First-principles data

When a neutral vacancy on the copper sublattice (V_{Cu}) in Y3Cu2Ga7 (C2/m) (supercell size: 36 atoms) is calculated with DFT (PBEsol) (remark: doubtful: it relaxed to a cell whose proportions differ from the given one's by over 8%), the average DOS within approximately ±0.4 eV of the Fermi level is 0.368 states/eV per atom.
When Sb4Te3SeBr4 (P3m1) is calculated with DFT-LDA, the heat of formation is -0.5 eV/atom.